Calculated properties

Task: estimate the GGA-PBEsol result for TaHgPbBi in P4/nmm.
Answer: Allen–Dynes logarithmic average frequency 5.4 meV, London penetration depth λL in the clean limit 77 nm, superconducting coherence length in the clean limit 90 nm, Fermi-surface variation of the superconducting energy gap Δ 31 % and λep⟨(ħω)²⟩ 74 meV²